crystal  case  theory  remark  result
CsCl-type RhAl(110) + 8.0 C/nm² (random deposition, annealed)  average of 2 samples, 100 Å² surface supercell  r²SCAN  not checked against measurements; a wider cell would probably scatter more  fraction of reflected electrons with conserved in-plane wavevector 0.50; interband reflection fraction for electrons 0.34
gaseous [ZnH2]2  -  PBE0-D3(BJ)  -  dipole moment μ 0.00 D; ε_HOMO -8.07 eV; theoretical H-L gap 6.13 eV; zero-point energy (ZPE) 67.7 kJ mol⁻¹; standard molar entropy S°_m(298 K) 289 J/(mol K); ω of the strongest IR band (harmonic) 1142 1/cm
gas-phase ion-pair formation e⁻ + InMe(SiMe3) → InMe⁻ + SiMe3⁺ + e⁻  -  CCSD(T)//ωB97X-D3(BJ)  not checked against measurements  thermodynamic threshold energy at 0 K 7.14 eV
SiH2(NMe2)2 adsorbed on bare TiN(100)  coverage 0.86 per nm², intact  rev-vdW-DF2  -  shortest Si-N bond length between adsorbate and surface 1.76 Å